Task: estimate the r2SCAN result for praseodymium plutonium nitride (Pr2PuN4) (Pbam).
Answer: absolute local spin moment on Pu with SOC included and 4f moments omitted 1.86 μ_B

Task: estimate the r²SCAN+U result for SmCrTeO6 (P-31c).
Answer: absolute local spin moment on Cr with SOC included and 4f moments omitted 2.43 μ_B

Q: What does r²SCAN+rVV10 give for dysprosium iron telluride (Dy6FeTe2) (P-62m)?
A: The absolute local spin moment on Fe with SOC included and 4f moments omitted is 2.47 μ_B and the net non-4f spin moment including spin–orbit interaction is 1.20 μB per formula unit.

Task: estimate the r2SCAN result for potassium neodymium iridium oxide (K2Nd2IrO7) (R-3c).
Answer: absolute local spin moment on Ir with SOC included and 4f moments omitted 1.11 μ_B

Q: What does r2SCAN give for neodymium iridium oxide (Nd3IrO7) (P21/c)?
A: The absolute local spin moment on Ir with SOC included and 4f moments omitted is 0.73 μ_B and the net non-4f spin moment including spin–orbit interaction is 0.81 μB per formula unit.

Q: What does r²SCAN+U give for strontium dysprosium plutonium oxide (Sr2DyPuO6) (P21/c)?
A: The absolute local spin moment on Pu with SOC included and 4f moments omitted is 2.67 μ_B.

Task: estimate the r²SCAN+U result for NaNdFeWO6 (P21).
Answer: absolute local spin moment on Fe with SOC included and 4f moments omitted 3.45 μ_B

Q: What does r²SCAN+rVV10 give for samarium americium selenide (SmAm4Se5) (R-3m)?
A: The absolute local spin moment on Am with SOC included and 4f moments omitted is 6.24 μ_B and the net non-4f spin moment including spin–orbit interaction is 26.89 μB per formula unit.

Q: What does r2SCAN give for samarium magnesium iridium oxide (Sm2MgIrO6) (P21/c)?
A: The absolute local spin moment on Ir with SOC included and 4f moments omitted is 0.28 μ_B.

Task: estimate the r2SCAN result for lithium praseodymium iridium oxide (LiPr2IrO6) (P21/c).
Answer: absolute local spin moment on Ir with SOC included and 4f moments omitted 0.72 μ_B

Task: estimate the r²SCAN+rVV10 result for erbium manganese telluride (Er6MnTe2) (P-62m).
Answer: absolute local spin moment on Er with SOC included and 4f moments omitted 0.16 μ_B, absolute local spin moment on Mn with SOC included and 4f moments omitted 3.32 μ_B and net non-4f spin moment including spin–orbit interaction 1.07 μB per formula unit

Task: estimate the r²SCAN+U result for PrCrTeO6 (P-31c).
Answer: absolute local spin moment on Cr with SOC included and 4f moments omitted 2.43 μ_B

Q: What does r²SCAN+rVV10 give for dysprosium iron antimonide (Dy6FeSb2) (P-62m)?
A: The absolute local spin moment on Dy with SOC included and 4f moments omitted is 0.17 μ_B, the absolute local spin moment on Fe with SOC included and 4f moments omitted is 2.60 μ_B and the net non-4f spin moment including spin–orbit interaction is 0.12 μB per formula unit.

Q: What does r2SCAN give for Pr2Sm3NpN6 (C2/m)?
A: The absolute local spin moment on Np with SOC included and 4f moments omitted is 2.53 μ_B.